Task: estimate the PBE+D3(BJ) result for Sn2WMoS8 in Pmm2, no. 25 (uniaxial [100] strain of +1.5%).
Answer: density of states within about 0.4 eV of the Fermi level 0.316 states/eV per atom, energy relative to the unstrained cell 1.450 meV/atom and uniaxial stress, positive in tension 1.728 GPa

Task: estimate the PW91 result for Ir3Ge7-type Mo3Sb7 (at 4 GPa) (remark: doubtful).
Answer: density of states within about 0.4 eV of the Fermi level 0.719 states/eV per atom

Q: What does DFT-r2SCAN give for KCo2Zn9 in P6/mmm, no. 191 (at 3 GPa) (remark: doubtful: the cell's symmetry or starting geometry may have kept it from a lower structure)?
A: The density of states within about 0.4 eV of the Fermi level is 0.513 states/eV per atom.

Task: estimate the RPBE result for Al6N5Sb in P3m1, no. 156.
Answer: density of states within about 0.4 eV of the Fermi level 0.103 states/eV per atom

Task: estimate the WC result for Hf3Ta5N8 in Pmm2, no. 25.
Answer: density of states within about 0.4 eV of the Fermi level 0.276 states/eV per atom

Task: estimate the AM05+SOC result for rhombohedral Bi in R-3m, no. 166 (remark: doubtful).
Answer: density of states within about 0.4 eV of the Fermi level 0.206 states/eV per atom

Task: estimate the DFT-r2SCAN result for CoNi3Si8 in Pmmm, no. 47 (+1% (001) biaxial strain).
Answer: density of states within about 0.4 eV of the Fermi level 0.161 states/eV per atom, energy relative to the unstrained cell 2.475 meV/atom and mean in-plane stress, positive in tension 3.091 GPa

Task: estimate the DFT-r2SCAN result for Zr2Mo2C3Si in P63mc, no. 186 (uniaxial [0001] strain of -3%).
Answer: density of states within about 0.4 eV of the Fermi level 0.345 states/eV per atom, energy relative to the unstrained cell 10.33 meV/atom and uniaxial stress, positive in tension -8.473 GPa